α-quartz silicon(IV) oxide (space group P3221), Hg-for-Si substitution (Hg_Si), ground-state configuration in each charge state by HSEsol (remark: a doubtful state; depends on the cell's size; not checked against measurements) -> relaxation volume (charge 0) 42.8 Å³, slope of the formation energy with tensile biaxial strain in the (001) plane (charge 0) -204 meV/%, slope of the formation energy with tensile strain under uniaxial stress along [100] (charge 0, minimum over orientations) -150 meV/%, slope of the formation energy with tensile strain under uniaxial stress along [100] (charge 0, maximum over orientations) -17 meV/%
transfer of one oxygen atom from HCOOH* to the surface, leaving CHOH*, on Mo(110) initially covered with 2.3 Cp rings/nm², in-plane cell area 1.75 nm² by rev-vdW-DF2 (remark: not checked against measurements) -> reaction energy (each species adsorbed separately) -1.29 eV
otherwise adsorbate-free Si(001)-(2×1), reaction Cl* + H* → HCl(g) (recombinative desorption) at the two atoms of one dimer (Si-Cl and C-H), A = 2.36 nm² per surface cell by RPBE//r2SCAN+rVV10 (remark: r2SCAN+rVV10 missed its lab check on barriers) -> activation barrier 2.76 eV, reverse barrier (from the adsorbed products) 0.02 eV, overall barrier (largest rise from any state to a later one, desorption included) 2.76 eV
the V adatom on Al-terminated D022 Al3V(101), ideal cut, lowest-energy termination by r2SCAN + transition-state theory with r2SCAN vibrations (remark: this method missed its lab check on pure metals' adatoms; its lowest form is V on Al's site plus Al adatom; a lower path may exist; uses lower magnetic states in which it wasn't relaxed; this ideal face wouldn't be stable in equilibrium) -> log10 of the defect's own diffusion coefficient in cm²/s at 300 °C (across [010]) -22.0, log10 of the surface mass-transport diffusivity δD in cm³/s at 100 °C (across [010], stoichiometric crystal) -44.1, log10 of the surface mass-transport diffusivity δD in cm³/s at 300 °C (across [010], stoichiometric crystal) -31.8, log10 of the surface mass-transport diffusivity δD in cm³/s at 400 °C (across [010], stoichiometric crystal) -28.4
atomic H adsorbed on TiN(111), with a full layer of F in the places of the next N, surface coverage 1.08 /nm² by r2SCAN+rVV10 (remark: an idealized termination; a bond of the surface opens) -> net Bader charge on the adsorbate -0.46 e, work function change on adsorption 0.27 eV, magnitude of the adsorbate's Hirshfeld spin moment 0.00 μB
reactant complex of the gas-phase reaction CoCp(CO) + cyclo[NHSiH2NHSiH2] → CoH(cyclo[NSiH2NHSiH2])Cp(CO), triplet; second reactant: a molecular model of a silazane ring of two Si; surface modeled: silicon nitride by ωB97X-D3(BJ) -> total Hirshfeld charge on the first reactant's atoms -0.15 e, net spin population on the first reactant's atoms 1.94
the gas-phase dissociative ionization e⁻ + Ge(O)H → GeO + H⁺ + 2 e⁻ by PBE0-D3(BJ)//ωB97X-D3(BJ) (remark: not checked against measurements) -> thermochemical threshold energy at 0 K 14.38 eV
m-hafnium(IV) oxide, In–N complex (In_Hf–N_O), charge +3, at a 3-fold site of O, C1 symmetry, local vibrational mode: the highest of 2 by r²SCAN (remark: its lab check passed, but had no case like this) -> isotope shift of the harmonic wavenumber (¹⁵N in place of ¹⁴N at the defect's N) -22.5 cm-1, isotope shift of the harmonic wavenumber (¹⁸O in place of ¹⁶O at an O 1.35 Å from the defect's N) -17.0 cm-1
*CH2CCH → *CHCCH + *H on TaSi2(10-12) (Si-terminated) by harmonic transition-state theory on RPBE//rev-vdW-DF2 (remark: the surface itself rearranges) -> log10 of the forward rate constant in s⁻¹ (200 °C) 5.2, log10 of the forward rate constant in s⁻¹ (300 °C) 6.6, log10 of the forward rate constant in s⁻¹ (400 °C) 7.6, log10 of the backward rate constant in s⁻¹ (300 °C, per site at unit coverages) 5.2
a-SiC:H (42 at.% H, Si40C44H60), reaction Si-H + HCl → Si-Cl + H2 of one molecule with one Si-H bond, one typical 1.48 Å bond, first coordination shell of the target Si: 1 × H at 1.48 Å and 3 × C at 1.85, 1.87, 1.89 Å, leaving H 1-fold coordinated by Si by r2SCAN+rVV10 (remark: not checked against measurements; the glass is a bond-switching model) -> energy of the molecule beside the bond before it reacts (relative to the free gas and the empty glass) 0.05 eV
first transition state in the aqueous cleavage of the Si-O bond of SiF3-OAs(OH)2 (a cluster model of arsenic-doped oxide) by HF2⁻, 3 further explicit waters, etchant at 1 mol/L, associative path; at this point: Si-O forms and H transfer by ωB97M-V/SMD//B3LYP-D4 -> Si-O Wiberg bond order (bond to the leaving group) 0.84, intrinsic atomic orbital charge on the central Si 2.08 e, intrinsic atomic orbital charge on the leaving O -0.98 e, Si-O Wiberg bond order (forming bond) 0.10
HfCl4 at the CH3-terminated Si(111) surface, one CH3 per topmost Si, molecular adsorption, coverage 0.87 nm⁻² by r2SCAN+rVV10 -> shortest nonbonded distance from adsorbate Hf to surface C 3.81 Å, largest change in Hf-Cl bond length on adsorption 0.004 Å
clean GaN(10-10) surface under −3.0% in-plane strain, neutral Si atom on Ga's site, A = 1.24 nm² per surface cell by r2SCAN+rVV10 (remark: the reference has a trapped carrier, so it depends on that one's depth) -> mean length of the Si atom's bonds to the host (in the top atomic layer) 1.75 Å, mean length of the Si atom's bonds to the host (in the second atomic layer) 1.74 Å, mean length of the Si atom's bonds to the host (in the third atomic layer) 1.75 Å, mean length of the Si atom's bonds to the host (in the fourth atomic layer) 1.76 Å
clean Ir(111), surface Ir atom (bonded to 9 Ir, and to Cl and Ta of the adsorbate; 0.1 Å above the adsorbate-free surface's top heavy atom; one of 2 alike) beside intact adsorbed TaCl5, at a coverage of 0.98/nm² by r2SCAN on r2SCAN+rVV10 geometries -> Bader charge of Ir (ground state) -0.03 e, Bader charge of Ir (with the core hole, counting its charge) -0.17 e
amorphous Al2O3 film surface with an areal OH density of 7.2/nm², reaction O-H* + HfCp2Cl2 → O-Hf(C5H5)Cl2* + CpH (HfCp2Cl2 = dichlorobis(cyclopentadienyl)hafnium), 10 Pa gas pressure, 1.11 nm² cell by transition-state theory on ωB97M-V//r2SCAN+rVV10 (remark: r2SCAN+rVV10 missed its lab check on sticking probabilities; one patch of a glass that a learned potential made; the slab has a lower form; with estimated vibrations) -> log10 of the net rate per site in s⁻¹, ignoring competing reactions (150 °C) -0.9, log10 of the net rate per site in s⁻¹, ignoring competing reactions (250 °C) 0.8, log10 of the net rate per site in s⁻¹, ignoring competing reactions (350 °C) 0.4, log10 of the net rate per site in s⁻¹, ignoring competing reactions (450 °C) 0.0
gas-phase reaction La(vinyl)3 → La(vinyl)2 + vinyl by a collision-limit estimate on ωB97M(2)//PBE0-D3(BJ) (remark: not checked against measurements) -> log10 of an upper bound on the high-pressure rate constant in s⁻¹ (200 °C) -17.6, log10 of an upper bound on the high-pressure rate constant in s⁻¹ (300 °C) -11.3, log10 of an upper bound on the high-pressure rate constant in s⁻¹ (400 °C) -6.8